Q: What does DD-PBE0 + transition-state theory with r2SCAN prefactors give for hydrogen interstitial defect in amorphous In-W-Zn oxide of metal composition In:W:Zn = 3:1:2 (155-atom sample no. 6) (remark: a learned potential made the glass; the activation energy is too high, to judge by measurements on In-Ga-Zn oxides)?
A: The diffusion activation energy of the defect (charge state +1, 100–400 °C) is 1.17 eV and the log10 D0 (cm²/s), q = +1, 100–400 °C is -1.3.

Q: What does HSE06 (relaxed in HSE06) + transition-state theory with r2SCAN prefactors give for a-Sn-Zn-O (Sn:Zn = 1:2) containing an H_i defect (154-atom sample no. 2) (remark: a learned potential made the glass; the activation energy is too high, to judge by measurements on In-Ga-Zn oxides)?
A: The diffusion activation energy of the defect (charge state +1, 100–400 °C) is 1.17 eV and the log10 D0 (cm²/s), q = +1, 100–400 °C is -0.2.

Q: What does HSE06 + transition-state theory with r2SCAN prefactors give for oxygen vacancy in amorphous Ga2O3 (180-atom sample no. 1) (remark: a learned potential made the glass; not checked against measurements)?
A: The diffusion activation energy of the defect (charge state +2, 100–400 °C) is 2.04 eV and the log10 D0 (cm²/s), q = +2, 100–400 °C is -0.4.

Task: estimate the HSE06 (relaxed in HSE06) + transition-state theory with r2SCAN prefactors result for a-In-W-O (In:W = 5:1) containing an H_i defect (165-atom sample no. 6) (remark: a learned potential made the glass; the activation energy is too high, to judge by measurements on In-Ga-Zn oxides).
Answer: diffusion activation energy of the defect (charge state +1, 100–400 °C) 1.45 eV and log10 D0 (cm²/s), q = +1, 100–400 °C 0.1

Task: estimate the HSE06 (relaxed in HSE06) + transition-state theory with r2SCAN prefactors result for a-In-Sn-O (In:Sn = 5:1) containing an H_i defect (155-atom sample no. 3) (remark: a learned potential made the glass; the activation energy is too high, to judge by measurements on In-Ga-Zn oxides).
Answer: diffusion activation energy of the defect (charge state +1, 100–400 °C) 1.36 eV and log10 D0 (cm²/s), q = +1, 100–400 °C -0.6

Q: What does DD-PBE0 + transition-state theory with r2SCAN prefactors give for hydrogen interstitial defect in amorphous In-Ga-Sn oxide of metal composition In:Ga:Sn = 4:1:1 (155-atom sample no. 2) (remark: a learned potential made the glass; the activation energy is too high, to judge by measurements on In-Ga-Zn oxides)?
A: The diffusion activation energy of the defect (charge state +1, 100–400 °C) is 1.13 eV and the log10 D0 (cm²/s), q = +1, 100–400 °C is -2.1.

Q: What does HSE06 (relaxed in HSE06) + transition-state theory with r2SCAN prefactors give for interstitial H in amorphous In-Ga-Sn-Zn oxide (In:Ga:Sn:Zn = 2:1:1:2) (145-atom sample no. 2) (remark: a learned potential made the glass; the activation energy is too high, to judge by measurements on In-Ga-Zn oxides)?
A: The diffusion activation energy of the defect (charge state +1, 100–400 °C) is 1.27 eV and the log10 D0 (cm²/s), q = +1, 100–400 °C is -1.2.

Task: estimate the HISS + transition-state theory with r2SCAN prefactors result for a-In-Zn-O (In:Zn = 1:2) containing an H_i defect (156-atom sample no. 7) (remark: a learned potential made the glass; the activation energy is too high, to judge by measurements; corrected for the glass's own relaxation).
Answer: diffusion activation energy of the defect (charge state +1, 100–400 °C) 0.99 eV and log10 D0 (cm²/s), q = +1, 100–400 °C -1.8

Q: What does HSE06 (relaxed in HSE06) + transition-state theory with r2SCAN prefactors give for hydrogen interstitial defect in amorphous In-Sn-Zn oxide of metal composition In:Sn:Zn = 1:1:1 (150-atom sample no. 1) (remark: a learned potential made the glass; the activation energy is too high, to judge by measurements on In-Ga-Zn oxides)?
A: The diffusion activation energy of the defect (charge state +1, 100–400 °C) is 1.44 eV and the log10 D0 (cm²/s), q = +1, 100–400 °C is -1.8.

Task: estimate the r2SCAN + transition-state theory result for hydrogen interstitial defect in amorphous In-Sn-Zn oxide of metal composition In:Sn:Zn = 4:1:1 (150-atom sample no. 3) (remark: a learned potential made the glass; the activation energy is too high, to judge by measurements on In-Ga-Zn oxides).
Answer: diffusion activation energy of the defect (charge state +1, 100–400 °C) 1.09 eV and log10 D0 (cm²/s), q = +1, 100–400 °C -1.2